According to r²SCAN+D3(BJ)-ATM, a neutral sodium vacancy defect (v_Na) (next to 6 Se) in ZnNaSeH (space group R3̄m) (32-atom host supercell, chemical potentials taken from the elemental phases) has an E_form of 3.2 eV.

At the r²SCAN level, a neutral native silicon interstitial (Siᵢ) in ordered Ge₀.₄Si₀.₆ (space group Imma) (Ge-rich limit, 50-atom supercell) (remark: doubtful) shows an E_form of 4.4 eV.

At the PBEsol level, lead replacing gallium (Pb_Ga) (site 1 of 2) in manganese gallium sulfide (space group I4̄) (site fraction 1/10) shows a calculated highest occupied to lowest unoccupied eigenvalue gap of 0.435 eV.

According to HSE06, a neutral S vacancy (next to 1 Nb and 2 Sn) in NbMoSn2S8 (space group Pmm2) (24-atom cell, from the pure elements) (remark: doubtful: it includes the strain energy of another functional's geometry) has an E_form of -0.4 eV.